| compound | system | method | remark | result |
|---|---|---|---|---|
| the reaction SiBrCl3* → SiCl3* + Br* on Si-terminated TiSi(210) (axes b < c < a) | - | harmonic transition-state theory on r²SCAN+rVV10//rev-vdW-DF2 | the same calculation in rev-vdW-DF2 missed its lab check on barriers | log10 of the forward rate constant in s⁻¹ (200 °C) 8.8; log10 of the forward rate constant in s⁻¹ (300 °C) 9.5; log10 of the forward rate constant in s⁻¹ (400 °C) 9.9; log10 of the backward rate constant in s⁻¹ (300 °C, per site at unit coverages) -5.0; log10 of the reaction probability per collision from the gas (300 °C) -1.6 |
| elementary step CuO(acac)* → O* + Cu(acac)* over Cu(111) | acac: acetylacetonate | r²SCAN+rVV10//rev-vdW-DF2 | this method puts whole depositions too far uphill | reaction energy (each species adsorbed separately) 0.27 eV |
| clean (0001) facet of α-Al$_{2}$O$_{3}$ | etch step *OH + *OH → *O + H2O(g) (H2O forming from OH and a neighbouring OH; once the site has reacted with 2 HF), surface area of 1.37 nm² per cell | transition-state theory on ωB97M-V//r²SCAN+rVV10 | not checked against measurements; the initial surface may have a lower form; the products lie above the transition state | log10 of the rate constant of crossing the barrier in s⁻¹ (25 °C) -12.4; log10 of the rate constant of crossing the barrier in s⁻¹ (250 °C) -1.2; log10 of the rate constant of crossing the barrier in s⁻¹ (600 °C) 4.8 |
| gaseous ReCl3 | - | PBE0-D3(BJ) | a ground state's spin is unsure | Re-Cl distance (centre to ligand) 2.242 Å; intrinsic atomic orbital charge on the central Re 1.06 e; Bader charge on the central Re 1.47 e |
| the reaction CH3CH* + O* → CH3C* + OH* on Mo(321) | - | harmonic transition-state theory on RPBE//rev-vdW-DF2 | - | log10 of the forward rate constant in s⁻¹ (200 °C, per site at unit coverages) 2.4; log10 of the forward rate constant in s⁻¹ (300 °C, per site at unit coverages) 4.3; log10 of the forward rate constant in s⁻¹ (400 °C, per site at unit coverages) 5.5; log10 of the backward rate constant in s⁻¹ (300 °C, per site at unit coverages) 3.8 |
| free-standing rutile (P42/mnm) SnO$_{2}$(110) slab with 4 cation layers | 2×1 supercell, 2 HCl adsorbed on each surface per 43 Å² cell | one-shot HSE06 on r²SCAN+rVV10 orbitals and geometries | this method missed its lab check; sensitive to the arrangement of H; the k-mesh can miss a band edge | ionisation energy (from the bulk band edge, mean of both faces) 9.04 eV |
| sinoite (Si$_{2}$N$_{2}$O) | nitrogen–silicon divacancy (Vac$_\text{N}$–Vac$_\text{Si}$), charge 0, spin 1/2, about C1 symmetry, nucleus: Si with 1 O at 1.62 Å and 3 N at 1.72 to 1.74 Å, 4.26 Å from the atom with the most spin | DFT-HSE06 | - | net spin on the atom (in its Voronoi cell) 0.000 electrons |
| interstitial H near the interface of nitrided SiO2 on 4H-SiC(11-20) | amorphous SiO$_{2}$ layer, 3.8 Å away from interface 2, bonded to 1 nitrogen when the charge is +1 and to 1 silicon when it is -1 | HISS | one site in one model; its depth differs with its charge; the same calculation in HSE06 missed its lab check | transition level above valence band of 4H-SiC (+1/-1) 2.82 eV |